The removal of one surface atom as GeO(g) on Ge(100)-(2×1), with one Cl on each dimer atom, after adsorbing 6.3 O per nm² (1.28 nm² cell) was studied in RPBE//r²SCAN+rVV10 (remark: not checked against measurements; a rebuilt layer, which a real surface needn't reach; an upper bound), where its removal energy (at the easiest site found, with any ligands taken from the surface) equals 1.25 eV.